DFT results

| Compound | Case | Theory | Remark | Mean absolute ¹⁷O quadrupolar coupling constant C_Q over all sites [MHz] | Mean abs(C_Q) of ¹⁷O (51 sites, O–metal CN = 3) [MHz] | Mean abs(C_Q) of ¹⁷O (51 sites, O–metal CN = 4) [MHz] |
|---|---|---|---|---|---|---|
| amorphous In-Ga-Zn-O (In:Ga:Zn = 3:2:1) | 102 O atoms, no defects, quench #8 | LAK on r²SCAN geometries | such values missed their lab check; a learned potential made the glass | 3.47 | 4.51 | 2.43 |